{"compound": "Zr2CN", "space_group": "P4/mmm", "system": "O substituting for C, 1 in 8", "method": "DFT (PBEsol)", "DOS near E_F (about ±0.4 eV) [states/eV per atom]": 0.272}